First-principles data

When Pt4GeTe5 in R-3m is calculated with r2SCAN, the density of states N(E) averaged over approximately EF ± 0.2 eV is 0.458 states/eV per atom.